Formula & Case & Method & Remark & Result \\
\hline
clean Co(0001) & H2O adsorbed on a full inhibitor layer of butylphosphonic acid (bound by BuPO3H2 → PC4H10O3* + ½ H2; 5.4 per nm²), cell footprint 1.47 nm² & optB88-vdW//r²SCAN+rVV10 & r2SCAN+rVV10 missed its lab check on layers' densities and losses & molecular adsorption energy (negative if bound) 0.00 eV \\
amorphous WO3 with 4.1 OH per nm² (a model of tungsten's native oxide), carrying the product of O-H* + RuCpEt(CO)2 → O-Ru(C5H5)(CO)2* + C2H6 & reaction Ru(C5H5)(CO)2* + H2 → RuH(CO)2* + CpH, 1.46 nm² cell & rev-vdW-DF2//r²SCAN+rVV10 & not checked against measurements; one patch of a glass that a learned potential made; the precursor's own reaction is doubtful & ΔE$_{rxn}$ (separated reactants → separated products) 1.10 eV \\
pristine (100) surface of TiN & reaction [C4H7O2]* + Ru(tmm)(CO)3 → [C4H7O2]Ru(tmm)(CO)2* + CO (Ru(tmm)(CO)3 = tricarbonyl(trimethylenemethane)ruthenium) at a full inhibitor layer of butanoic acid (bound by nPrCOOH → C4H7O2* + ½ H2; 5.6 per nm²), lateral cell area 1.78 nm², under 10 Pa of gas & transition-state theory on r²SCAN+rVV10 & not checked against measurements; from a constrained structure, not a true saddle; its electronic state is in doubt; with estimated vibrations & log₁₀ of the Arrhenius prefactor for the surface reaction starting from the adsorbed state, in s⁻¹, at 250 °C 11.3; log10 of the rate constant from the adsorbed state in s⁻¹ at 250 °C -58.8 \\
clean Pt(111) & reaction Ru(cymene)(chd) → Ru(chd)* + cymene* (Ru(cymene)(chd) = (1,3-cyclohexadiene)(p-cymene)ruthenium), cell footprint 1.07 nm² & optB88-vdW//r²SCAN+rVV10 & r2SCAN+rVV10 missed its lab check on barriers; from a constrained structure, not a true saddle; its electronic state is in doubt & ΔE‡ relative to the separated reactants -2.45 eV \\
clean Cu(111) & reaction [C9H16N2]* + Ru(tmm)(CO)3 → [C9H16N2]Ru(tmm)(CO)2* + CO (Ru(tmm)(CO)3 = tricarbonyl(trimethylenemethane)ruthenium) at a full inhibitor layer of 1,3-diisopropylimidazol-2-ylidene (bound by IiPr → IiPr*; 1.3 per nm²), lateral cell area 1.48 nm², under 10 Pa of gas & transition-state theory on r²SCAN+rVV10 & not checked against measurements; from a constrained structure, not a true saddle; the final products' energy is unknown; with estimated vibrations & log10 of the net rate per site in s⁻¹ at 150 °C, for this reaction in the absence of competing ones -42.7; log10 of the net rate per site in s⁻¹ at 250 °C, for this reaction in the absence of competing ones -34.7; log10 of the net rate per site in s⁻¹ at 350 °C, for this reaction in the absence of competing ones -29.3 \\
methylated a-SiO$_2$ (SiOCH model) with 2.8 Si-CH$_3$ and 1.4 OH per nm² & dicobalt hexacarbonyl tert-butylacetylene adsorbed on a full inhibitor layer of (dimethylamino)trimethylsilane (bound by SiMe3(NMe2) + H* → SiC3H9* + C2H7N; 0.7 per nm²), cell footprint 1.45 nm² & transition-state theory on HSE06-D3(BJ)//r²SCAN+rVV10 & not checked against measurements; one patch of a glass that a learned potential made; the slab may have a lower form; with estimated vibrations & Arrhenius parameter E$_a$ of molecular desorption at 250 °C 0.73 eV; log10 of the molecular desorption rate constant in s⁻¹ at 150 °C 10.2; log10 of the molecular desorption rate constant in s⁻¹ at 250 °C 11.9; log10 of the molecular desorption rate constant in s⁻¹ at 350 °C 13.0 \\
Si$_{0.5}$Ge$_{0.5}$(100) with OH on each dimer's Si and H on its Ge, on alternate sides of the row & reaction OH* + aniline → NHPh* + H2O, lateral cell area 1.22 nm², under 10 Pa of gas & transition-state theory on r²SCAN+rVV10 & this method missed its lab check on sticking probabilities; a higher saddle may lie on the way; one random arrangement of the alloy & log₁₀ of the Arrhenius prefactor for the surface reaction starting from the adsorbed state, in s⁻¹, at 250 °C 11.4; log10(k$_{rev}$/s⁻¹) at 250 °C 0.0 \\
amorphous HfO$_2$ with 6.7 OH/nm² & reaction HfCl4 → HfCl3* + Cl* at a full inhibitor layer of FC6H4NH2 (bound by FC6H4NH2 + OH* → C6H5NF* + H2O; 3.3 per nm²), less one molecule per cell,, lateral cell area 1.19 nm², under 10 Pa of gas & transition-state theory on rev-vdW-DF2//r²SCAN+rVV10 & not checked against measurements; one patch of a glass that a learned potential made; with estimated vibrations & log10 of the rate constant from the adsorbed state in s⁻¹ at 250 °C 0.3 \\